Calculated properties

According to PBEsol on HSE06 geometries, the gold–iron complex (Au_{Si}–Fe_{i}) in diamond cubic Si (charge 0, spin 3/2, about Cs symmetry, nucleus: Si with 3 Si at 2.33 to 2.34 Å, 1 Au at 2.42 Å and 1 Fe at 2.91 Å, 2.91 Å from the atom with the most spin) (remark: another electronic state than HSE06's; not a gapped ground state in this method; the isotropic part lacks core polarization) has a Fermi-contact hyperfine coupling a for silicon-29 of -17.2 MHz and an axial component b of the ²⁹Si hyperfine tensor (A∥ = a + 2b) of -2.39 MHz.
At the r2SCAN on HSE06 geometries level, the silicon–carbon complex (Si_{C}–C_{i}) in 4H-SiC (4H polytype, charge +1, spin 1/2, on the quasi-cubic site of C, about Cs symmetry, nucleus: Si with 4 C at 1.85 to 1.88 Å, 2.76 Å from the atom with the most spin, mean of 2 alike) (remark: this charge is never the stable one; the isotropic part lacks core polarization) shows a Fermi-contact hyperfine coupling a for silicon-29 of -95.1 MHz and an axial component b of the ²⁹Si hyperfine tensor (A∥ = a + 2b) of -8.32 MHz.